| Formula | System | Theory | Remark | Result |
|---|---|---|---|---|
| SiF2CH3 on (010)-oriented NiSi with a mixed Ni/Si terminating layer (crystal axes chosen so that b < a < c) | - | rev-vdW-DF2 | this method missed its lab check | formation energy referenced to gas-phase CH4, SiH4, HF and H2 -3.12 eV |
| WF2/t-WSi2(112) (Si-terminated) | - | RPBE//rev-vdW-DF2 | the same calculation in rev-vdW-DF2 missed its lab check; some starts fell apart, so it may be short-lived | formation energy, ΔE_form, using solid W, HF gas and H2 gas as references -1.03 eV |
| N on O's site in amorphous InGaZnO4 of low density (4.75 g/cm³) | at an O site originally bonded to Zn at 1.95 Å, Zn at 2.00 Å, Zn at 2.05 Å, In at 2.06 Å, Fermi level at the conduction band minimum, against ½N2 and ½O2 | HSE06 | a learned potential made the glass; not checked against measurements, and a related check on crystals missed; one site in one model | formation energy of the defect in the +1 charge state 5.57 eV; formation energy of the defect in the -1 charge state 4.06 eV |
| Mo(CH2CHCH) on Mo(110) | - | r²SCAN+rVV10//rev-vdW-DF2 | the same calculation in rev-vdW-DF2 missed its lab check | formation energy, ΔE_form, using solid Mo, CH4 gas and H2 gas as references 3.06 eV |